La4Si2Sb (space group I-42d)
functional: r2SCAN
shear modulus: 28.2 GPa
Young's modulus: 71.8 GPa
Poisson ratio: 0.27
density: 5.73 g/cm³
hydrostatic bulk modulus: 52.8 GPa
universal anisotropy index: 0.17

HfTi2As (space group Cmcm)
functional: r2SCAN
shear modulus: 78.7 GPa
Young's modulus: 199 GPa
Poisson ratio: 0.26
density: 8.28 g/cm³
hydrostatic bulk modulus: 139 GPa
universal anisotropy index: 0.32

Ca5LaN4 (space group C2/m)
functional: r2SCAN
shear modulus: 36.0 GPa
Young's modulus: 90.1 GPa
Poisson ratio: 0.25
density: 3.20 g/cm³
hydrostatic bulk modulus: 59.3 GPa
universal anisotropy index: 0.46

Ti4MoC5 (space group R-3m)
functional: r2SCAN
shear modulus: 207 GPa
Young's modulus: 499 GPa
Poisson ratio: 0.20
density: 5.68 g/cm³
hydrostatic bulk modulus: 282 GPa
universal anisotropy index: 0.03

MgRh3(SO4)6 (space group R3)
functional: r2SCAN
shear modulus: 39.1 GPa
Young's modulus: 97.5 GPa
Poisson ratio: 0.25
density: 3.56 g/cm³
hydrostatic bulk modulus: 63.9 GPa
universal anisotropy index: 0.49

lutetium scandium oxide (space group Pnma)
functional: r2SCAN
shear modulus: 88.6 GPa
Young's modulus: 229 GPa
Poisson ratio: 0.29
density: 7.48 g/cm³
hydrostatic bulk modulus: 177 GPa
universal anisotropy index: 0.28

KCa7Si3O12F3 (space group P31c)
functional: r2SCAN
shear modulus: 53.6 GPa
Young's modulus: 135 GPa
Poisson ratio: 0.26
density: 3.25 g/cm³
hydrostatic bulk modulus: 92.1 GPa
universal anisotropy index: 0.05

CaLaMnMoO6 (space group Pc)
functional: r2SCAN+U
shear modulus: 62.3 GPa
Young's modulus: 164 GPa
Poisson ratio: 0.31
density: 5.61 g/cm³
hydrostatic bulk modulus: 147 GPa
universal anisotropy index: 0.12